DFT-HSE06 gives the V_O^{×} defect in 2H-silver cobaltite (supercell size: 32 atoms) a computed largest energy gap near the Fermi level of 2.185 eV and a computed energy of the lowest unoccupied state relative to the highest occupied state of 2.185 eV.